Calculations on orthorhombic ordered W₀.₅Mo₀.₅C (Pmm2, No. 25) with PBEsol+DMFT yield a largest screened d-shell local moment in the paramagnetic phase of 0.000 Bohr magnetons, a maximum equal-time d-shell moment of 1.701 Bohr magnetons and a quasiparticle mass renormalisation of 1.031.